Simulation summary

r²SCAN run on cubic CuMo3 [Pm-3n] finished: VRH Poisson's ratio = 0.320, longitudinal sound speed in the polycrystalline material = 6.249 km/s, polycrystalline transverse sound velocity = 3.215 km/s, elastic Debye temperature θD = 438.1 K
GGA-PBEsol run on cubic Ca4H3F5 [P-43m] finished: VRH Poisson's ratio = 0.266, longitudinal sound speed in the polycrystalline material = 6.699 km/s, polycrystalline transverse sound velocity = 3.781 km/s, elastic Debye temperature θD = 530.3 K
GGA-PBEsol run on orthorhombic RhIr2Fe [Pmm2] (remark: not the ground state) finished: VRH Poisson's ratio = 0.253, longitudinal sound speed in the polycrystalline material = 5.415 km/s, polycrystalline transverse sound velocity = 3.115 km/s, elastic Debye temperature θD = 435.2 K
GGA-PBEsol run on InFe3Ir4O14 [R-3m] (remark: not the ground state) finished: VRH Poisson's ratio = 0.307, longitudinal sound speed in the polycrystalline material = 5.769 km/s, polycrystalline transverse sound velocity = 3.046 km/s, elastic Debye temperature θD = 461.9 K
r²SCAN run on orthorhombic Ga3Mn [Fmmm] (remark: doubtful: two programs disagree under PBEsol) finished: VRH Poisson's ratio = 0.325, longitudinal sound speed in the polycrystalline material = 3.797 km/s
SevenNet-l3i5 (machine-learned potential) run on TaIrNi4 [F-43m] finished: VRH Poisson's ratio = 0.366, longitudinal sound speed in the polycrystalline material = 5.247 km/s, polycrystalline transverse sound velocity = 2.410 km/s, elastic Debye temperature θD = 351.1 K
GGA-PBEsol run on cubic RhCoNb6 [Pm-3] finished: VRH Poisson's ratio = 0.314, longitudinal sound speed in the polycrystalline material = 6.026 km/s, polycrystalline transverse sound velocity = 3.136 km/s, elastic Debye temperature θD = 412.5 K
GGA-PBEsol run on cubic Sn4Ir4Ti4Li3Na [P-43m] finished: VRH Poisson's ratio = 0.298, longitudinal sound speed in the polycrystalline material = 5.003 km/s, polycrystalline transverse sound velocity = 2.681 km/s, elastic Debye temperature θD = 357.4 K
GGA-PBEsol run on cubic AlLuH6 [Fm-3m] finished: VRH Poisson's ratio = 0.282, longitudinal sound speed in the polycrystalline material = 4.981 km/s, polycrystalline transverse sound velocity = 2.744 km/s, elastic Debye temperature θD = 385.6 K
r²SCAN+D3(BJ) run on orthorhombic AlSI [Pmn21] (remark: doubtful) finished: VRH Poisson's ratio = 0.216
GGA-PBEsol run on cubic IrCrVSi [F-43m] finished: VRH Poisson's ratio = 0.352
GGA-PBEsol run on cubic AuPd7 [Fm-3m] finished: VRH Poisson's ratio = 0.387
r²SCAN run on tetragonal Pb3Mn4Sc4Si [I4mm] finished: VRH Poisson's ratio = 0.241, longitudinal sound speed in the polycrystalline material = 4.519 km/s, polycrystalline transverse sound velocity = 2.639 km/s, elastic Debye temperature θD = 317.0 K
PET-OMAD-S (machine-learned potential) run on monoclinic BiLa3Te2 [C2/m] finished: VRH Poisson's ratio = 0.366, longitudinal sound speed in the polycrystalline material = 3.211 km/s, polycrystalline transverse sound velocity = 1.476 km/s, elastic Debye temperature θD = 153.5 K
GGA-PBEsol run on cubic Y2BaO4 [Fd-3m] finished: VRH Poisson's ratio = 0.363, longitudinal sound speed in the polycrystalline material = 5.504 km/s, polycrystalline transverse sound velocity = 2.553 km/s, elastic Debye temperature θD = 331.4 K
r²SCAN run on hexagonal Ir6CrMn [P-6m2] finished: VRH Poisson's ratio = 0.271, longitudinal sound speed in the polycrystalline material = 5.081 km/s, polycrystalline transverse sound velocity = 2.848 km/s, elastic Debye temperature θD = 393.8 K
GGA-PBEsol run on Np2SO [P4/mmm] finished: VRH Poisson's ratio = 0.254, longitudinal sound speed in the polycrystalline material = 4.319 km/s, polycrystalline transverse sound velocity = 2.479 km/s, elastic Debye temperature θD = 319.5 K
GGA-PBEsol run on monoclinic CoFe3B4 [Cm] finished: VRH Poisson's ratio = 0.335, longitudinal sound speed in the polycrystalline material = 7.486 km/s, polycrystalline transverse sound velocity = 3.733 km/s, elastic Debye temperature θD = 632.9 K
HSE run on cubic AlRhY4 [F-43m] finished: VRH Poisson's ratio = 0.290
GGA-PBEsol run on cubic CaHe2ZrF6 [Fm-3m] finished: VRH Poisson's ratio = 0.320, longitudinal sound speed in the polycrystalline material = 5.808 km/s, polycrystalline transverse sound velocity = 2.988 km/s, elastic Debye temperature θD = 399.8 K
GGA-PBEsol run on cubic AlGaPdRu [F-43m] finished: VRH Poisson's ratio = 0.338
SevenNet-0 (machine-learned potential) run on cubic AgSbH6 [Fm-3m] finished: VRH Poisson's ratio = 0.431, longitudinal sound speed in the polycrystalline material = 5.432 km/s, polycrystalline transverse sound velocity = 1.889 km/s, elastic Debye temperature θD = 284.8 K
SevenNet-0 (machine-learned potential) run on cubic NiNb3 [Pm-3n] finished: VRH Poisson's ratio = 0.395, longitudinal sound speed in the polycrystalline material = 5.293 km/s, polycrystalline transverse sound velocity = 2.203 km/s, elastic Debye temperature θD = 290.6 K
GGA-PBEsol run on monoclinic HfGeN2O [Cc] (remark: doubtful: two programs disagree under PBEsol) finished: VRH Poisson's ratio = 0.333, longitudinal sound speed in the polycrystalline material = 4.622 km/s
MACE-MPA-0 (machine-learned potential) run on cubic GaCrTa6 [Pm-3] finished: VRH Poisson's ratio = 0.300, longitudinal sound speed in the polycrystalline material = 3.912 km/s, polycrystalline transverse sound velocity = 2.093 km/s, elastic Debye temperature θD = 271.2 K
GGA-PBEsol run on Co2NiPt2 [Amm2] (remark: doubtful: it relaxed to a cell whose proportions differ from the given one's by over 8%) finished: VRH Poisson's ratio = 0.303, longitudinal sound speed in the polycrystalline material = 5.131 km/s, polycrystalline transverse sound velocity = 2.727 km/s, elastic Debye temperature θD = 391.1 K
r²SCAN run on cubic SnTi3C [Pm-3m] finished: VRH Poisson's ratio = 0.431, longitudinal sound speed in the polycrystalline material = 5.617 km/s, polycrystalline transverse sound velocity = 1.961 km/s, elastic Debye temperature θD = 268.3 K
EAM (force field) run on ZrPtPd4 [F-43m] finished: VRH Poisson's ratio = 0.392, longitudinal sound speed in the polycrystalline material = 4.698 km/s, polycrystalline transverse sound velocity = 1.979 km/s, elastic Debye temperature θD = 261.4 K
PET-OMat-S (machine-learned potential) run on ZrMnCu4 [F-43m] finished: VRH Poisson's ratio = 0.307, longitudinal sound speed in the polycrystalline material = 4.796 km/s, polycrystalline transverse sound velocity = 2.531 km/s, elastic Debye temperature θD = 350.4 K
r²SCAN run on TaSb [P213] finished: VRH Poisson's ratio = 0.310, longitudinal sound speed in the polycrystalline material = 4.394 km/s, polycrystalline transverse sound velocity = 2.304 km/s, elastic Debye temperature θD = 283.3 K
SevenNet-0 (machine-learned potential) run on cubic HgLiK2F6 [Fm-3m] finished: VRH Poisson's ratio = 0.320, longitudinal sound speed in the polycrystalline material = 3.612 km/s, polycrystalline transverse sound velocity = 1.859 km/s, elastic Debye temperature θD = 249.7 K
GGA-PBEsol run on cubic NiCdRb2F6 [Fm-3m] (remark: not the ground state) finished: VRH Poisson's ratio = 0.309, longitudinal sound speed in the polycrystalline material = 4.785 km/s, polycrystalline transverse sound velocity = 2.515 km/s, elastic Debye temperature θD = 339.3 K